DFT results

According to HSE06, La₄SiGeS₂ (space group I-4m2) (remark: without LO-TO splitting) has a highest Γ-point phonon frequency of 235 cm^-1.
At the TPSS level, Au2In3Sb (space group R3m) shows a DOS within ~0.2 eV of E_F of 0.380 states/eV per atom.
At the HSE06 level, In₂TeSe (space group P4mm) shows a θ_D^el of 176.4 K.
At the SevenNet-l3i5 (machine-learned potential) level, B2 TiAl (space group Pm-3m) shows an average volume per atom of 16.2 Å^3/atom.